Simulation summary

Sc5PtNi4 (No. 123), (110) surface, 8.9 Å slab by WC (remark: doubtful: it includes the strain energy of another functional's geometry) → surface energy 1.56 J/m2
TiTaAlN (P-6m2), (11-20) surface, 6.0 Å film by HSE12s+SOC (remark: doubtful: it includes the strain energy of another functional's geometry) → surface energy 2.38 J/m2
SrRhGa (P4/nmm), (101) surface, 15.0 Å film by HSE06 (remark: doubtful: it includes the strain energy of another functional's geometry) → surface energy 1.03 J/m2
Co3PdNi2 (P-6m2), (11-20) surface, 7.6 Å film by HSE06 (remark: doubtful: it includes the strain energy of another functional's geometry) → surface energy 0.96 J/m2
Zr4NiGa (No. 97), (100) surface, 6.7 Å slab by OFR2 (remark: doubtful: it includes the strain energy of another functional's geometry) → surface energy 1.92 J/m2
hcp Sn (P63/mmc), (11-20) surface, 10.1 Å film by r²SCAN (remark: doubtful: it includes the strain energy of another functional's geometry) → surface energy 0.36 J/m2; vs experiment: Sn (phase not stated): mean surface energy 0.68 J/m² (at melting point)
lutetium polonide (No. 225), (110) surface, 8.7 Å slab by HSE06 (remark: doubtful: it includes the strain energy of another functional's geometry) → surface energy 0.49 J/m2
RbScTe2 (No. 166), (11-20) surface, 4.3 Å slab by LDA (remark: doubtful: it includes the strain energy of another functional's geometry) → surface energy 0.35 J/m2
TaSi2C3 (No. 36), (010) surface, 8.5 Å slab by r²SCAN → surface energy 2.29 J/m2
MgYAl (No. 194), (10-10) surface, 13.1 Å slab by r²SCAN → surface energy 1.49 J/m2
Co5CuAl6 (No. 65), (010) surface, 6.1 Å slab by vdW-DF2 (remark: doubtful: it includes the strain energy of another functional's geometry) → surface energy 1.37 J/m2
Fe2Al (I41/amd), (110) surface, 5.0 Å film by HSE06 (remark: doubtful: it includes the strain energy of another functional's geometry) → surface energy 1.91 J/m2
CeTeCl (No. 129), (001) surface, 8.1 Å slab by GGA-PBEsol → surface energy 0.43 J/m2
Lu2Te3 (Fddd), (001) surface, 6.3 Å film by GGA-PBEsol → surface energy 0.49 J/m2
ZrAuGa (P63mc), (11-20) surface, 6.5 Å film by optPBE-vdW (remark: doubtful: it includes the strain energy of another functional's geometry) → surface energy 1.62 J/m2
ZrCoCu2 (No. 139), (100) surface, 7.2 Å slab by GGA-PBEsol → surface energy 2.27 J/m2